Simulation summary

## orthorhombic Zn5Sr2Ge3 (No. 35), Li at the Zn position (LiZn) (next to 1 Ge and 4 Zn), 1 in 15
optB86b-vdW results
D(E) averaged from about 0.4 eV below to about 0.4 eV above EF: 0.270 states/eV per atom

## AuSnSb (F-43m), neutral Cu interstitial, 24-atom cell
r2SCAN+D3(BJ) results
D(E) averaged from about 0.4 eV below to about 0.4 eV above EF: 0.342 states/eV per atom

## monoclinic Co3Fe5B4 (No. 8)
r2SCAN meta-GGA results
D(E) averaged from about 0.4 eV below to about 0.4 eV above EF: 0.520 states/eV per atom
spin polarisation in the vicinity of the Fermi level: -52.32 %
largest on-site spin moment: 2.667 μB

## orthorhombic Sn3GaPd4Y2 (No. 21), Pt at the Pd position (PtPd) (site 2 of 3), 1 in 12
HSEsol results
D(E) averaged from about 0.4 eV below to about 0.4 eV above EF: 0.399 states/eV per atom

## triclinic Ba2N2At (No. 2), Ca at the Ba position (CaBa), 1 in 12
r2SCAN meta-GGA results
D(E) averaged from about 0.4 eV below to about 0.4 eV above EF: 0.387 states/eV per atom

## GeSiCSn (Pmc21), Sb substituting for Sn, 1 in 8
r2SCAN meta-GGA results
D(E) averaged from about 0.4 eV below to about 0.4 eV above EF: 0.114 states/eV per atom

## hexagonal Zn2Pd3Hf3 (No. 193), In at the Pd position (InPd), 1 in 12
DFT (PBEsol) results
D(E) averaged from about 0.4 eV below to about 0.4 eV above EF: 0.578 states/eV per atom

## V3C (Pmmn)
r2SCAN meta-GGA results
D(E) averaged from about 0.4 eV below to about 0.4 eV above EF: 0.585 states/eV per atom

## YRhPt (Imma), neutral Rh-on-Pt antisite, 36-atom cell
DFT (PBEsol) results
remark: doubtful: it relaxed to a cell whose proportions differ from the given one's by over 8%
D(E) averaged from about 0.4 eV below to about 0.4 eV above EF: 0.739 states/eV per atom

## monoclinic Ir8YSr3 (No. 8), neutral He in an interstitial position (He_i), 36-atom cell
DFT (PBEsol) results
D(E) averaged from about 0.4 eV below to about 0.4 eV above EF: 0.786 states/eV per atom

## hexagonal Fe2Mn3Ge3 (No. 193), Os at the Fe position (OsFe), 1 in 8
vdW-DF-cx results
D(E) averaged from about 0.4 eV below to about 0.4 eV above EF: 0.767 states/eV per atom
spin polarisation in the vicinity of the Fermi level: -49.07 %
net spin magnetic moment per cell: 49.21 μB
largest on-site spin moment: 3.112 μB

## tetragonal Ga6CoLa (No. 123), Al at the Ga position (AlGa) (next to 2 Co and 3 Ga), 1 in 24
HISS results
D(E) averaged from about 0.4 eV below to about 0.4 eV above EF: 0.246 states/eV per atom

## tetragonal Zn4CoSc5 (No. 123), Al at the Zn position (AlZn) (8-fold site), 1 in 16
r2SCAN meta-GGA results
D(E) averaged from about 0.4 eV below to about 0.4 eV above EF: 0.651 states/eV per atom
spin polarisation in the vicinity of the Fermi level: 4.61 %
largest on-site spin moment: 1.419 μB

## tetragonal InNiRh2B (No. 123), neutral antisite In on the Rh sublattice (InRh), 30-atom cell
optB88-vdW results
D(E) averaged from about 0.4 eV below to about 0.4 eV above EF: 0.438 states/eV per atom

## orthorhombic Sn2AuAgSb2 (No. 29)
optPBE-vdW results
D(E) averaged from about 0.4 eV below to about 0.4 eV above EF: 0.376 states/eV per atom

## orthorhombic WTaS4 (No. 59)
optB88-vdW results
D(E) averaged from about 0.4 eV below to about 0.4 eV above EF: 0.459 states/eV per atom